First-principles data

* ordered TaW0.2Mo0.8 (P4/mmm): r2SCAN+D3(BJ) formation energy per atom -0.18 eV atom⁻¹
* WRh3 intermetallic (Pmmn): r2SCAN+SOC (remark: doubtful: it includes the strain energy of another functional's geometry) formation energy per atom -0.26 eV atom⁻¹
* Sc3BC3 (P4/mmm): DFT (PBEsol) formation energy per atom -0.58 eV atom⁻¹
* niobium vanadium boride (Nb3VB4) (Pc): PET-OMat-S (machine-learned potential) formation energy per atom -0.73 eV atom⁻¹
* CSnPb2 (Pmn21): PET-OMat-S (machine-learned potential) formation energy per atom 0.79 eV atom⁻¹
* α-NaVO3 (C2/c): SOGGA (remark: doubtful: it includes the strain energy of another functional's geometry) formation energy per atom -2.28 eV atom⁻¹; vs measured: formation enthalpy = -1145.8 kJ/mol (298 K)
* Mg6Zn2S3O2SeTe2 (Pmm2): DFT (r2SCAN) formation energy per atom -1.35 eV atom⁻¹
* Cu10Zn8InSn intermetallic (I4/mmm): DFT (PBEsol) formation energy per atom -0.04 eV atom⁻¹